Computed values

| Crystal | Symmetry | Case | Method | Result |
|---|---|---|---|---|
| trigonal Ti10Sn7 | P-31m | (10-10) facet, 14.1 Å film | DFT-PBEsol | surface energy per unit area 1.67 J/m² |
| orthorhombic NbW2ReSe8 | Imm2 | - | DFT (LDA) | theoretical largest spacing between adjacent energy levels near the Fermi level 0.704 eV; theoretical occupied-unoccupied gap 0.704 eV |
| monoclinic ordered W0.5Mo0.5S0.5Te1.5 | Pm | Br substitutional on Te (site 3 of 6), 1 in 12 | DFT (LDA) | density of states within about 0.4 eV of the Fermi energy 0.352 states/eV per atom |
| tetragonal Al3P2As | P-4m2 | neutral Al monovacancy (site 2 of 4), 48-atom cell | DFT-HSE06 | theoretical occupied-unoccupied gap 0.000 eV |